[ωB97M-V//ωB97X-D3(BJ)] the gas-phase dissociation AlH(SH) → AlH + SH (remark: not checked against measurements): bond dissociation energy at 0 K = 2.49 eV
[r2SCAN] m-HfO2, La replacing Hf complexed with interstitial H (La_Hf–H_i), N↑ − N↓ equivalent to 1 μB at q = +1 and 0 μB at q = 0, higher-lying local minimum at q = 0 (remark: one charge would lose its carrier to a band; such barriers missed their lab check, and real ones can be far lower): classical barrier for electron capture at charge state +1 (configuration-coordinate diagram) = 1.53 eV
[r2SCAN] Al (Fm-3m), F trapped at a vacancy, vacancies in equilibrium, under 1 bar each of HF and H2, if no compound forms (remark: not checked against measurements): base-10 logarithm of the solid solubility of fluorine at 100 °C in atoms per matrix atom = -7.7, base-10 logarithm of the solid solubility of fluorine at 400 °C in atoms per matrix atom = -5.8, base-10 logarithm of the solid solubility of fluorine at 800 °C in atoms per matrix atom = -4.8
[optB88-vdW//rev-vdW-DF2] F adatom overlayer on Al/Rh-terminated RhAl(110), surface cell area 1.01 nm² (remark: not checked against measurements): mean reaction energy per adsorbate for forming the adlayer from F2(g), at 1.0 nm⁻² = -3.64 eV, mean reaction energy per adsorbate for forming the adlayer from F2(g), at 4.0 nm⁻² = -3.71 eV, mean reaction energy per adsorbate for forming the adlayer from F2(g), at 5.9 nm⁻² = -3.69 eV, mean reaction energy per adsorbate for forming the adlayer from F2(g), at 7.9 nm⁻² = -3.66 eV